1. SnO2 (I-42d): r2SCAN meta-GGA bulk modulus B_0 13 GPa; vs expt.: SnO2 (cassiterite, P42/mnm): bulk modulus 200 GPa (isothermal)
2. ScNi2Si3 (I4/mmm): r2SCAN meta-GGA (remark: the magnetic order is undecided) max. atomic moment 0.34 μB, J_s 0.05 T, modulus of the electron spin polarization P(E_F) 4 %, energy gain of the FM state over the most stable alternative spin configuration 0.0 meV per magnetic atom
3. MnCo5Al4 (P4/mmm): r2SCAN+DMFT at 600 K with a fixed double counting magnetic-ion PDOS normalized to the total DOS at the poorer DMFT gap edge (0 when the gap is absent or determined by a wide band) 0.00 %, mean long-time local moment on manganese in dynamical mean-field theory 3.33 μB
4. Ga3Se (R-3m): r2SCAN meta-GGA magnetic moment 0.00 μB per atom
5. CaLa2O (R-3m), spin-paired calculation: r2SCAN meta-GGA enthalpy of formation -1.38 eV per atom
6. ScNi3Ga2 (P63/mmc): r2SCAN meta-GGA magnetic moment 0.00 μB per atom
7. Au3PSe4 (Pmn21): r2SCAN meta-GGA volumetric mass density 7.88 g cm⁻³, energy relative to the most stable decomposition products 144 meV per atom, cohesive energy 2.95 eV per atom
8. FeNi7 (P4/mmm), double counting: fixed, bands: r2scan, kelvin: 600: r2SCAN+DMFT at 600 K with a fixed double counting magnetic-ion PDOS normalized to the total DOS at the poorer DMFT gap edge (0 when the gap is absent or determined by a wide band) 0.00 %
9. rock-salt MnO: DFT (HSE06) HSE06 band gap before the G0W0 quasiparticle correction 2.89 eV
10. ThNi2In2 (P21/m): r2SCAN meta-GGA shear modulus 29.7 GPa, E 81.4 GPa
11. MgAl2GeN4 (Pmn21): r2SCAN meta-GGA high-frequency dielectric constant ε_∞ (r2SCAN) 4.41
12. AlHf4N3 (Pm-3m): the RPA on the bulk modulus (on r2SCAN's orbitals) B_RPA 194 GPa
13. MnPd4 (I4/m): r2SCAN meta-GGA magnetic moment 0.00 μB per atom
14. P4O7Se (P21/c): HSE06+D3 magnetic moment 0.00 μB per atom
15. tetragonal Mo2N (101): r2SCAN meta-GGA surface energy 2.31 J/m²
16. alpha-NaAlH4: r2SCAN meta-GGA enthalpy of formation -0.21 eV per atom; vs expt.: formation enthalpy -114 kJ/mol (298.15 K)